First-principles data

According to r²SCAN, Cu12GeSi3 (P4/mmm, tetragonal) has a width of hyperbolic range of 0.00 eV and a mean interband ε2 from 800 to 2500 nm of 23.
At the r²SCAN level, Ca2LaRuO6 (P-1, triclinic) shows an elastic constant (C11) of 219 GPa, an elastic constant (C12) of 120 GPa, an elastic constant (C13) of 92.2 GPa, an elastic constant (C22) of 223 GPa, an elastic constant (C23) of 84.6 GPa and an elastic constant (C33) of 235 GPa.
According to HSE, Ba3BiRh2O9 (P-3m1, trigonal) has a sizes of the largest moments within atomic spheres (Rh) of 0.91 μB and a sizes of the largest moments within atomic spheres (O) of 0.24 μB.
At the r²SCAN level, CuZnGa (Pnma, orthorhombic) shows an interband ε2 (3 eV) of 14 and an interband ε2 (5 eV) of 5.2.
According to r²SCAN, LaSc3 (P-6m2, hexagonal) has a states at the Fermi level of 1.07 per eV per atom.
At the r²SCAN level, TiCu5Au6 (Immm, orthorhombic) shows a nearest neighbours (Cu–Au) of 2.64 Å and a nearest neighbours (Ti–Au) of 2.72 Å.
At the r²SCAN level, BaMnPtO6 (P312, trigonal) shows an electrons per atom (filled shells, O 2p) of 4.9 and a band centre from the valence band top (filled shells, O 2p) of -3.01 eV.
At the r2SCAN+rVV10 level, RbInPu2Br8 (P2/m) shows a calculated least direct gap of 1.06 eV and a calculated band gap with spin-orbit coupling of 0.86 eV.
According to r2SCAN+U shifted to the HSE06 gap, Sr2Co2O5 (Cm, monoclinic) has an onset of direct absorption at 1 per μm of 3.56 eV, a calculated onset above band gap of 0.14 eV, an onset of direct absorption at 10 per μm of 3.75 eV, a direct absorption at 589 nm of 0.00 per μm and an efficiency of an ideal solar cell 0.5 μm thick by direct absorption of 0.9 %.
At the r²SCAN level, Ca2NiB10 (Pbam, orthorhombic) shows a permittivity at 633 nm (ε1) of 10 and a permittivity at 633 nm (ε2) of 18.
According to r2SCAN+U, Na3UI2Br6 (C2/m, monoclinic) has a nearest neighbours (U–Br) of 2.71 Å and a nearest neighbours (Na–I) of 3.02 Å.
According to r²SCAN, Y3RhPt2GaSn2 (Amm2, orthorhombic) has an electrons per atom (filled shells, Sn 5p) of 2.8 and a band centre from the Fermi level (filled shells, Sn 5p) of -2.98 eV.